Computed values

* gaseous NbF4(NCO)⁻, doublet, anion of: tetrafluoro(isocyanato)niobium: ωB97X-D3(BJ) Hirshfeld charge on Nb 0.86 e, minimum Hirshfeld charge on a single F atom -0.38 e, highest q_Hirshfeld among the F atoms -0.30 e, Hirshfeld charge on the isocyanato ligand -0.55 e, Hirshfeld spin population on the Nb atom 0.80, min. Hirshfeld spin on one F atom 0.00
* gaseous NbI⁺, quartet, cation of: niobium monoiodide: ωB97X-D3(BJ) Hirshfeld charge on Nb 0.88 e, Hirshfeld charge on I 0.12 e, Hirshfeld spin population on the Nb atom 3.00, Hirshfeld spin population on the I atom -0.01